{"compound": "Nb3C2", "space_group": "P63/mmc", "system": "on the lattice of Zr3C2", "method": "DFT-LDA", "electronic DOS in a window of about ±0.2 eV centered on the Fermi energy [states/eV per atom]": 0.975}
{"compound": "trigonal Al4Cu2Ni3Pt", "space_group": "P3m1, #156", "system": "under biaxial strain of +1% in the (10-10) plane", "method": "GGA-PBEsol", "electronic DOS in a window of about ±0.2 eV centered on the Fermi energy [states/eV per atom]": 0.516, "strain energy [meV per atom]": 1.944, "average in-plane stress (tensile positive) [GPa]": 2.325}
{"compound": "tetragonal ThSb2", "space_group": "P4/nmm, #129", "system": "in the ThBi2 lattice", "method": "GGA-PBEsol", "electronic DOS in a window of about ±0.2 eV centered on the Fermi energy [states/eV per atom]": 0.438}
{"compound": "cubic TaGe", "space_group": "F-43m, #216", "method": "r²SCAN", "electronic DOS in a window of about ±0.2 eV centered on the Fermi energy [states/eV per atom]": 0.687, "average Fermi velocity [10⁵ m/s]": 4.361}
{"compound": "InGaAsSb", "space_group": "R3m", "system": "+2% uniaxial strain along [0001], other dimensions held", "method": "PBE+D3(BJ)", "electronic DOS in a window of about ±0.2 eV centered on the Fermi energy [states/eV per atom]": 0.120}
{"compound": "cubic NbP", "space_group": "Fm-3m, #225", "method": "GGA-PBEsol", "electronic DOS in a window of about ±0.2 eV centered on the Fermi energy [states/eV per atom]": 0.731, "average Fermi velocity [10⁵ m/s]": 6.729, "total energy with respect to the Pnma structure [meV per atom]": 265.0}
{"compound": "trigonal ReTaS2Se2", "space_group": "P3m1, #156", "method": "GGA-PBEsol", "electronic DOS in a window of about ±0.2 eV centered on the Fermi energy [states/eV per atom]": 0.765}
{"compound": "orthorhombic Si4CGe3", "space_group": "Amm2, #38", "system": "uniaxial [010] strain of +0.8%", "method": "GFN1-xTB (tight binding)", "electronic DOS in a window of about ±0.2 eV centered on the Fermi energy [states/eV per atom]": 0.158, "strain energy [meV per atom]": 0.466, "uniaxial stress (+ tensile, − compressive) [GPa]": 0.971}
{"compound": "Pd", "space_group": "Fm-3m", "system": "at 2.5 GPa", "method": "r²SCAN", "electronic DOS in a window of about ±0.2 eV centered on the Fermi energy [states/eV per atom]": 2.043, "average Fermi velocity [10⁵ m/s]": 2.967, "Drude ħω_p (rms average over x, y and z) [eV]": 7.382, "orientationally averaged ρλ figure of merit [10⁻¹⁶ Ω m²]": 4.424, "experimental value": "Pd (Fm-3m) at ambient pressure: plasma energy 6.5 eV (crystalline, Drude range up to 0.16 eV, damping 0.16 eV, optical)"}
{"compound": "orthorhombic BiGaNi6", "space_group": "Pmm2, #25", "method": "BLYP", "electronic DOS in a window of about ±0.2 eV centered on the Fermi energy [states/eV per atom]": 0.786}
{"compound": "cubic ZnMn", "space_group": "Pm-3m, #221", "system": "under biaxial strain of +1% in the (110) plane", "method": "GGA-PBEsol", "electronic DOS in a window of about ±0.2 eV centered on the Fermi energy [states/eV per atom]": 0.521, "average Fermi velocity [10⁵ m/s]": 2.814, "largest atomic spin magnetic moment [Bohr magnetons]": 2.812, "strain energy [meV per atom]": 2.165, "average in-plane stress (tensile positive) [GPa]": 2.798, "experimental value": "unstrained Mn0.50Zn0.50 (alloy, β1, CsCl type, Pm-3m): ordered moment 3.4 μB (for Mn, canted, total Mn moment, neutron diffraction)"}
{"compound": "rock-salt InAs", "system": "uniaxial [110] strain of +0.8%", "method": "WC", "electronic DOS in a window of about ±0.2 eV centered on the Fermi energy [states/eV per atom]": 0.565, "average Fermi velocity [10⁵ m/s]": 8.441}
{"compound": "cubic BiTe", "space_group": "Fm-3m, #225", "method": "PBEsol+SOC", "electronic DOS in a window of about ±0.2 eV centered on the Fermi energy [states/eV per atom]": 0.574}
{"compound": "trigonal MoZrHf2N4", "space_group": "P3m1, #156", "method": "vdW-DF-C09", "electronic DOS in a window of about ±0.2 eV centered on the Fermi energy [states/eV per atom]": 0.390}
{"compound": "WC-type NbN", "space_group": "P-6m2", "method": "revTPSS", "electronic DOS in a window of about ±0.2 eV centered on the Fermi energy [states/eV per atom]": 0.101, "energy difference ΔE vs. the rock salt (B1) structure [meV per atom]": -213.3}
{"compound": "TiWGe2Si2", "space_group": "C2", "method": "GGA-PBE", "electronic DOS in a window of about ±0.2 eV centered on the Fermi energy [states/eV per atom]": 0.399}
{"compound": "cubic Al2RhRu", "space_group": "Fm-3m, #225", "method": "r²SCAN", "electronic DOS in a window of about ±0.2 eV centered on the Fermi energy [states/eV per atom]": 0.255, "average Fermi velocity [10⁵ m/s]": 9.009, "total energy with respect to the P2/m structure [meV per atom]": -5.65}
{"compound": "tetragonal MoGeSi", "space_group": "I4mm, #107", "system": "under biaxial strain of +2% in the (001) plane", "method": "GGA-PBEsol", "remark": "doubtful", "electronic DOS in a window of about ±0.2 eV centered on the Fermi energy [states/eV per atom]": 0.117}
{"compound": "orthorhombic Sn8HgAu", "space_group": "C222, #21", "system": "uniaxial [100] strain of +1.6%, laterally clamped", "method": "GGA-PBE", "remark": "doubtful", "electronic DOS in a window of about ±0.2 eV centered on the Fermi energy [states/eV per atom]": 0.371}
{"compound": "rhombohedral PbSi4", "space_group": "R3m, #160", "method": "WC", "electronic DOS in a window of about ±0.2 eV centered on the Fermi energy [states/eV per atom]": 0.146}
{"compound": "V2Se5", "space_group": "I4/mmm", "system": "at 4 GPa", "method": "GGA-PBEsol", "remark": "doubtful: the k-mesh, or the interpolation on it, may be too coarse", "electronic DOS in a window of about ±0.2 eV centered on the Fermi energy [states/eV per atom]": 0.701}
{"compound": "Ni2In-type NiFeGe", "system": "under biaxial strain of +0.8% in the (11-20) plane", "method": "GGA-PBE", "electronic DOS in a window of about ±0.2 eV centered on the Fermi energy [states/eV per atom]": 0.891, "electron spin polarization in an energy window around EF [%]": -51.39, "largest atomic spin magnetic moment [Bohr magnetons]": 2.326, "strain energy [meV per atom]": -1.119, "average in-plane stress (tensile positive) [GPa]": 0.064}
{"compound": "Ca2Ge", "space_group": "P63/mmc", "system": "at 4 GPa", "method": "DFT-LDA", "electronic DOS in a window of about ±0.2 eV centered on the Fermi energy [states/eV per atom]": 0.087}
{"compound": "fcc Cu", "system": "external pressure of 6 GPa", "method": "GGA-PBEsol", "electronic DOS in a window of about ±0.2 eV centered on the Fermi energy [states/eV per atom]": 0.290, "average Fermi velocity [10⁵ m/s]": 11.08, "melting temperature [K]": 1644, "experimental value": "Cu (Fm-3m) at ambient pressure: melting point 1083 °C (annealed)"}